{"compound": "Ta2PtAl3", "space_group": "R-3m", "method": "DFT (PBEsol)", "remark": "without LO-TO splitting", "highest phonon wavenumber at q = 0 (without LO–TO splitting) [1/cm]": 549}